Simulation summary

## β-zirconium(IV) molybdate, positive charge carriers (holes)
r²SCAN + spin-orbit coupling results
absolute Seebeck coefficient S(T = 600 K) at doping level N = 1e+18 cm⁻³: 805 μV/K
absolute Seebeck coefficient S(T = 600 K) at doping level N = 1e+19 cm⁻³: 607 μV/K
absolute Seebeck coefficient S(T = 600 K) at doping level N = 1e+20 cm⁻³: 409 μV/K
absolute Seebeck coefficient S(T = 600 K) at doping level N = 1e+21 cm⁻³: 214 μV/K

## RhP3 [Im-3], holes
r²SCAN + spin-orbit coupling results
remark: The undoped crystal's own electrons and holes change the coefficient by 10 μV/K or more up to 10²⁰ per cm³ at 300 K, up to 10²⁰ at 600 K and up to 10²⁰ at 900 K, and the second set's often at heavier doping and lower temperature too. Those values, of which some even have their sign reversed, hang on the overlap, and on giving electrons and holes the same relaxation time. r2SCAN can close a real gap. HSE06 gives these bands no gap
absolute Seebeck coefficient S(T = 600 K) at doping level N = 1e+18 cm⁻³: -18 μV/K
absolute Seebeck coefficient S(T = 600 K) at doping level N = 1e+19 cm⁻³: -15 μV/K
absolute Seebeck coefficient S(T = 600 K) at doping level N = 1e+20 cm⁻³: 9 μV/K

## CuAl$_{3}$As$_{2}$Se$_{2}$ [No. 115], free carriers (electrons)
r²SCAN + spin-orbit coupling results
absolute Seebeck coefficient S(T = 600 K) at doping level N = 1e+18 cm⁻³: -586 μV/K
absolute Seebeck coefficient S(T = 600 K) at doping level N = 1e+19 cm⁻³: -388 μV/K
absolute Seebeck coefficient S(T = 600 K) at doping level N = 1e+20 cm⁻³: -199 μV/K
absolute Seebeck coefficient S(T = 600 K) at doping level N = 1e+21 cm⁻³: -68 μV/K

## lutetium orthoniobate [No. 13], free carriers (electrons)
HSE06 + spin-orbit coupling results
absolute Seebeck coefficient S(T = 600 K) at doping level N = 1e+18 cm⁻³: -764 μV/K
absolute Seebeck coefficient S(T = 600 K) at doping level N = 1e+19 cm⁻³: -566 μV/K
absolute Seebeck coefficient S(T = 600 K) at doping level N = 1e+20 cm⁻³: -368 μV/K
absolute Seebeck coefficient S(T = 600 K) at doping level N = 1e+21 cm⁻³: -179 μV/K